r2SCAN+rVV10 run on NiFeOF3 (space group Pmn21, orthorhombic) finished: magnetic moment = 0.00 μ_B/atom
r2SCAN+rVV10 run on Tl2HgSe4 (space group Cmc21, orthorhombic) finished: B0 = 31 GPa
r2SCAN+U run on NaFe2F6 (space group Cmmm) finished: crystal density = 3.68 g/cm^3, E_compound − E_competing phases = 16 meV per atom
DFT-r2SCAN run on cinnabar (HgS) finished: calculated Eg^dir = 1.96 eV [lab value: band gap 2.0 eV (hexagonal, 300 K)]
DFT-r2SCAN run on Ra2MnReO6 (space group R-3m, rhombohedral) finished: atomic volume = 14.5 Å3/atom
DFT-HSE06 run on β-Na2ThF6 finished: calculated band gap = 9.12 eV
the RPA on formation and cohesion (on PBEsol's orbitals) run on Y3GaO6 (space group Cmc21, orthorhombic) finished: E_f (RPA) = -3.45 eV atom⁻¹, RPA cohesive energy = 6.36 eV atom⁻¹
DFT-r2SCAN run on CrIr2O6 (space group P42/mnm, tetragonal) finished: formation enthalpy = -1.38 eV atom⁻¹
DFT-PBE run on Y3Zr2Si3 (space group P63/mcm, hexagonal) finished: magnetic moment = 0.00 μ_B/atom
DFT-r2SCAN run on EuPO3 (space group P21/c, monoclinic) finished: calculated Eg^dir = 1.75 eV
DFT-r2SCAN run on cubic perovskite RbCuF3 finished: maximum local moment m_max = 0.77 Bohr magnetons, spontaneous magnetization = 0.17 T, abs(P(EF)) = 100 %, min(E_non-FM) − EFM = 22 meV per magnetic atom
DFT-r2SCAN run on Rb2MoO4 (space group C2/m) finished: crystal density = 3.88 g/cm^3, E_compound − E_competing phases = -152 meV per atom, cohesive energy Ec = 4.92 eV atom⁻¹ [lab value: density 3.85 g/cm³]
DFT-PBE run on MnSbS2Br (space group C2/m, monoclinic) finished: maximum local moment m_max = 4.26 Bohr magnetons, spontaneous magnetization = 0.00 T, min(E_non-FM) − EFM = -51 meV per magnetic atom
DFT-r2SCAN run on Co3Al4 (space group R-3m, rhombohedral) finished: formation enthalpy = -0.40 eV atom⁻¹
DFT-r2SCAN run on AgF2 (space group I41/a) finished: maximum local moment m_max = 0.52 Bohr magnetons, spontaneous magnetization = 0.00 T, min(E_non-FM) − EFM = -13 meV per magnetic atom [lab value: AgF2 (orthorhombic, Pbca): ordered moment 0.66 μB (for Ag, 4.2 K)]
DFT-HSE06 run on Cs2NaGaF6 (space group Fm-3m, cubic) finished: calculated band gap = 8.48 eV